Simulation summary

ωB97M-V/C-PCM//B3LYP-D4 run on aqueous cleavage of the Si-Si bond of SiH(OSiH3)(SiH3)-SiH3 (a cluster model of silicon's native oxide) by OH⁻ with N(CH3)4⁺, microsolvated by 3 additional H2O, c(preassociated etchant) = 1 mol/L, associative path (remark: this method missed its lab check; the change with temperature is unreliable; rough, as its top isn't a saddle) finished: log10 of the Eyring rate per bond in s⁻¹ (80 °C, 1 mol/L of preassociated etchant) = 6.9
r2SCAN-D4/SMD//B3LYP-D4 run on the aqueous cleavage of the Si-N bond of SiF3-N(SiH3)2 (a cluster model of silicon nitride) by OH⁻, 6 further explicit waters, etchant at 1 mol/L, associative path (remark: this method missed its lab check; the change with temperature is unreliable; ωB97M-V's Si-N barriers are far below those from measured etch rates) finished: log10 of the Eyring rate per bond in s⁻¹ (80 °C, 1 mol/L of etchant) = 3.1
r2SCAN-D4/SMD//B3LYP-D4 run on scission of the Si-N bond of Si(NH2)3-NH2 (a Si3N4 model cluster) by OH⁻ in aqueous solution, 1 additional explicit water molecule(s), etchant 1 mol/L, associative pathway (remark: this method missed its lab check; the change with temperature is unreliable; with so few waters the barrier may be far off; ωB97M-V's Si-N barriers are far below those from measured etch rates) finished: log10 of the Eyring rate per bond in s⁻¹ (80 °C, 1 mol/L of etchant) = 2.6
PBE0-D3(BJ)/SMD//B3LYP-D4 run on aqueous etching of the Hf–O linkage of the cluster Hf(OH)3-OZr(OH)3, a model of doped or mixed HfO2, by H3PO4, 3 additional explicit water molecules, 1 M etchant, pathway in which the metal first binds the incoming group (remark: this method missed its lab check; the change with temperature is unreliable; the metal has fewer neighbors than in many solids, so may react far more easily than its film; the metal may hold too few waters; ωB97M-V's barriers on metals are below measured ones; forms with a further bridge, which can be much lower, were left out) finished: log10 of the Eyring rate per bond in s⁻¹ (80 °C, 1 mol/L of etchant) = 4.3, log10 of the Eyring rate per bond in s⁻¹ (160 °C, 1 mol/L of etchant) = 5.9
r2SCAN-D4/SMD//B3LYP-D4 run on the aqueous cleavage of the Ge-O bond of GeH2(SiH3)-OH (a cluster model of SiGe) by HF, 3 further explicit waters, etchant at 1 mol/L, associative path (remark: this method missed its lab check) finished: log10 of the Eyring rate per bond in s⁻¹ (25 °C, 1 mol/L of etchant) = 4.3
PBE0-D3(BJ)/SMD//B3LYP-D4 run on the aqueous cleavage of the Si-Si bond of SiH(SiH3)2-SiH3 (a cluster model of silicon) by HF2⁻, 1 further explicit water, etchant at 1 mol/L, associative path (remark: this method missed its lab check; the change with temperature is unreliable; rough, as its top isn't a saddle; with so few waters the barrier may be far off) finished: log10 of the Eyring rate per bond in s⁻¹ (80 °C, 1 mol/L of etchant) = -7.2
LC-ωPBE-D3(BJ)/SMD//B3LYP-D4 run on hydrolysis of the Zn–Se bond in the ZnSe cluster model Zn(OH)(H2O)2-SeH by H2O in aqueous solution, 3 extra explicit H2O, pure water, hydrolysis reaction (remark: this method missed its lab check; the change with temperature is unreliable; the metal has fewer neighbors than in many solids, so may react far more easily than its film; the metal may hold too few waters; ωB97M-V's barriers on metals are below measured ones) finished: log10 of the Eyring rate per bond in s⁻¹ (80 °C, in pure water) = 4.7, log10 of the Eyring rate per bond in s⁻¹ (160 °C, in pure water) = 4.5
LC-ωPBE-D3(BJ)/SMD//B3LYP-D4 run on aqueous cleavage of the Si-O bond of SiF-O at a corner of the prism Si6O9, on the edge between its two triangles, whose other corners bear H (a cluster model of SiO2) by water, 3 additional explicit water molecules, pure water, associative mechanism (remark: this method missed its lab check; the change with temperature is unreliable) finished: log10 of the Eyring rate per bond in s⁻¹ (80 °C, in pure water) = 2.7, log10 of the Eyring rate per bond in s⁻¹ (160 °C, in pure water) = 3.0
LC-ωPBE-D3(BJ)/SMD//B3LYP-D4 run on aqueous oxidation of the Si-Ge bond of Si(OH)-Ge at a corner of a ten-atom cage cut from silicon and capped with H, as on a (111) face, with Si elsewhere (a cluster model of SiGe) by peracetic acid, stepwise oxidation mechanism, 3 additional explicit waters, etchant concentration 1 mol/L (remark: this method missed its lab check; the change with temperature is unreliable; ωB97M-V's barriers for Ge and SiGe are far above those from measured etch rates) finished: log10 of the Eyring rate per bond in s⁻¹ (80 °C, 1 mol/L of etchant) = -4.9
PBE0-D3(BJ)/SMD//B3LYP-D4 run on the aqueous oxidation of the Si-Ge bond of Si(GeH3)(OH)F-GeH3 (a cluster model of SiGe) by HO2⁻, 3 further explicit waters, etchant at 1 mol/L, multistep oxidation (remark: this method missed its lab check; the change with temperature is unreliable; ωB97M-V's barriers for Ge and SiGe are far above those from measured etch rates) finished: log10 of the Eyring rate per bond in s⁻¹ (80 °C, 1 mol/L of etchant) = 6.1
PBE0-D3(BJ)/SMD//B3LYP-D4 run on reaction in which Br2 in water oxidizes the indium–antimony bond of the InSb model cluster InCl2(H2O)-SbH2, stepwise oxidation mechanism, 3 additional explicit waters, etchant concentration 1 mol/L (remark: this method missed its lab check; the change with temperature is unreliable; rough, as its top isn't a saddle; the metal has fewer neighbors than in many solids, so may react far more easily than its film; the metal may hold too few waters; ωB97M-V's barriers on metals are below measured ones) finished: log10 of the Eyring rate per bond in s⁻¹ (80 °C, 1 mol/L of etchant) = 8.8
ωB97M-V/C-PCM//B3LYP-D4 run on aqueous acid etch step on an oxidized W nitride surface (cluster WO2(OH)-NHWO2OH, W-N bond hydrolyzed with H3O⁺), hydrolysis reaction, 3 additional explicit waters, etchant concentration 1 mol/L (remark: this method missed its lab check; the change with temperature is unreliable; the metal has fewer neighbors than in many solids, so may react far more easily than its film; the metal may hold too few waters; ωB97M-V's barriers on metals are below measured ones; forms with a further bridge, which can be much lower, were left out) finished: log10 of the Eyring rate per bond in s⁻¹ (80 °C, 1 mol/L of etchant) = 4.9, log10 of the Eyring rate per bond in s⁻¹ (160 °C, 1 mol/L of etchant) = 6.3